HSE run on intermetallic Hf2Ni2Sn (100) surface (#136), 14.0-Å-thick slab (remark: doubtful: it includes the strain energy of another functional's geometry) finished: E_surf = 2.0 J m-2
r²SCAN run on TiMnFeCo (F-43m), (110) surface, 4.0 Å film (remark: doubtful) finished: E_surf = 2.2 J m-2
HSE run on CaC6 (calcium carbide) (#166), (10-10) surface, 3.7-Å-thick slab (remark: doubtful: it includes the strain energy of another functional's geometry) finished: E_surf = 2.2 J m-2
GGA-PBEsol run on V3AgS6 (R-3), (11-20) surface, 8.2 Å film (remark: doubtful: the reference from which the result counts may be unsound) finished: E_surf = 0.4 J m-2
r²SCAN run on YScN2 (yttrium scandium nitride) (#141), (110) surface, 13.3-Å-thick slab finished: E_surf = 2.3 J m-2
SevenNet-0 (machine-learned potential) run on intermetallic ScAgGa (100) surface (#71), 4.5-Å-thick slab finished: E_surf = 1.1 J m-2
r²SCAN run on cesium tetrachloroaluminate (CsAlCl4) (#62), (100) surface, 17.5-Å-thick slab finished: E_surf = 0.1 J m-2
HSE run on BaYPt2P2 (barium yttrium platinum phosphide) (#164), (11-20) surface, 4.1-Å-thick slab (remark: doubtful: it includes the strain energy of another functional's geometry) finished: E_surf = 1.1 J m-2